DFT results

monoclinic ZrV47N24 (Cm, No. 8) | r²SCAN | shear modulus 149 GPa | modulus of elasticity in tension 379 GPa
β-As2Te3 (R-3m), (0001) surface, against: water | band alignment in G0W0 (on r²SCAN's bands) | ionization energy (G0W0) 5.23 eV | electron affinity from one-shot GW 4.82 eV | E_CBM − E(H⁺/H₂) at pH 7 (G0W0, vacuum energy scale) -0.80 eV | G0W0 driving force for oxygen evolution at pH 7 -0.02 eV | limiting overpotential available for photocatalytic splitting of neutral water from G_0W_0 band edges -0.80 eV
tetragonal Y2MgCu2(0 0 1) surface (P4/mbm, No. 127) | r²SCAN | surface energy σ 1.18 J m⁻²
monoclinic Pb2Te3(1 1 -3) surface (C2/c, No. 15) | r²SCAN+rVV10 | surface energy σ 0.40 J m⁻²
orthorhombic MnFeB3(1 3 1) surface (Cmcm, No. 63) | RPBE | RPBE adsorption energy of N -0.20 eV
cubic Pt6ZnSb (Fm-3m, No. 225) | GGA-PBEsol | mean atomic volume 15.4 Å^3/atom
tetragonal VBe16Ge15As32 (P-4, No. 81) | r²SCANh (remark: the magnetic order is undecided) | total magnetic moment per atom 0.02 μ_B/atom
monoclinic Pt6B(0 0 1) surface (C2/c, No. 15) | RPBE | RPBE adsorption energy of C 2.18 eV
orthorhombic ZrPtZn (Cmcm, No. 63) | r²SCAN | total magnetic moment per atom 0.00 μ_B/atom
Zr4CuN2 (Cmcm), interstitial Ni | r²SCAN | binding energy of a single interstitial Ni atom -2.52 eV | relaxation volume of one Ni interstitial 13.0 Å³ | change in total cell magnetisation on addition of one nickel atom 0.00 Bohr magnetons
tetragonal Cu2CdO4 (I41/a, No. 88) | QSGW with the vertex | vertex-corrected QSGW band gap 1.52 eV | minimum direct band gap from QSGW with vertex corrections 1.52 eV
monoclinic VW2O8 (C2/m, No. 12) | r²SCAN+rVV10 | density ρ 5.86 g/cc | energy above the convex hull of competing phases 127 meV atom⁻¹ | E_coh 6.35 eV atom⁻¹ | DOS at EF 0.12 per eV per atom